Simulation summary

Calculations on the reaction GeCl2(g) + Cl* → GeCl3* (insertion in a surface bond) at a surface Si atom on Cl/Si(110) (A = 1.25 nm² per surface cell) with transition-state theory on HSE06-D3(BJ)//r2SCAN+rVV10 with a CCSD(T) cluster correction (remark: not checked against measurements; includes the strain of a crowded layer) yield a log10 of the gas-surface reaction rate in s⁻¹ per free site at a reactant gas pressure of 1 Torr and 400 °C of -12.9, a log10 of the gas-surface reaction rate in s⁻¹ per free site at a reactant gas pressure of 1 Torr and 600 °C of -9.7, a log10 of the gas-surface reaction rate in s⁻¹ per free site at a reactant gas pressure of 1 Torr and 800 °C of -7.6, a log10 of the gas-surface reaction rate in s⁻¹ per free site at a reactant gas pressure of 1 Torr and 1000 °C of -6.1, a log k (base 10, s⁻¹) referenced to the adsorbed state, T = 400 °C of -4.8 and a log k (base 10, s⁻¹) referenced to the adsorbed state, T = 600 °C of -1.0.
With transition-state theory on ωB97M-V//r2SCAN+rVV10, we obtain for the reaction Si2H6(g) + H* → Si2H5* + H2(g) (exchange with a surface group; the molecule's Si atom gives one of its own H atoms to the leaving group, and takes the surface's) at a surface Ge atom next to Si on H-covered Si(001)-2×1 (2.36 nm² cell) (remark: not checked against measurements) a log10 of the gas-surface reaction rate in s⁻¹ per free site at a reactant gas pressure of 1 Torr and 400 °C of -10.3, a log10 of the gas-surface reaction rate in s⁻¹ per free site at a reactant gas pressure of 1 Torr and 600 °C of -7.1, a log10 of the gas-surface reaction rate in s⁻¹ per free site at a reactant gas pressure of 1 Torr and 800 °C of -4.9, a log10 of the gas-surface reaction rate in s⁻¹ per free site at a reactant gas pressure of 1 Torr and 1000 °C of -3.5, a log k (base 10, s⁻¹) referenced to the adsorbed state, T = 400 °C of -3.0 and a log k (base 10, s⁻¹) referenced to the adsorbed state, T = 600 °C of 0.9.
With transition-state theory on r2SCAN+rVV10, we obtain for the etch step (*O)2SiF2 + PF5(g) → (*O)SiF3 + *OPF4 (PF5 breaking the Si-O back bond) on α-quartz SiO₂(0001) with a geminal silanol density of 9.7 nm⁻² (simulation cell of 1.44 nm²) (remark: this method missed its lab check on barriers) a log₁₀[r(1 Torr, 25 °C)/s⁻¹] for reaction from the gas phase (r per free site) of -42.3, a log₁₀[r(1 Torr, 250 °C)/s⁻¹] for reaction from the gas phase (r per free site) of -24.5, a log₁₀[r(1 Torr, 600 °C)/s⁻¹] for reaction from the gas phase (r per free site) of -14.9, a decadic logarithm of the barrier-crossing rate constant in s⁻¹ from the adsorbed state at 25 °C of -38.3, a decadic logarithm of the barrier-crossing rate constant in s⁻¹ from the adsorbed state at 250 °C of -17.7 and a decadic logarithm of the barrier-crossing rate constant in s⁻¹ from the adsorbed state at 600 °C of -6.7.
Calculations on the etch step CF3I(g) → CF3 (on 1 O and 1 Zr) + I (on 2 Zr) (CF3I breaking its C-I bond) on clean monoclinic ZrO₂(1̄11) surface (simulation cell of 1.33 nm²) with transition-state theory on rev-vdW-DF2//r2SCAN+rVV10 (remark: not checked against measurements) yield a log₁₀[r(1 Torr, 25 °C)/s⁻¹] for reaction from the gas phase (r per free site) of -19.7, a log₁₀[r(1 Torr, 250 °C)/s⁻¹] for reaction from the gas phase (r per free site) of -10.9, a log₁₀[r(1 Torr, 600 °C)/s⁻¹] for reaction from the gas phase (r per free site) of -5.9, a decadic logarithm of the barrier-crossing rate constant in s⁻¹ from the adsorbed state at 25 °C of -17.0, a decadic logarithm of the barrier-crossing rate constant in s⁻¹ from the adsorbed state at 250 °C of -4.3 and a decadic logarithm of the barrier-crossing rate constant in s⁻¹ from the adsorbed state at 600 °C of 2.4.